| Crystal | Space group | Theory | Average Fr Bader charge [e] | Average K Bader charge [e] | Average Rh Bader charge [e] | Average F Bader charge [e] |
|---|---|---|---|---|---|---|
| Fr2KRhF6 | Fm-3m | r²SCAN | 0.94 | 0.89 | 1.65 | -0.74 |